Computed values

When Li2IrF in P63/mmc is calculated with optB86b-vdW, the mean atomic volume is 10.6 A^3/atom.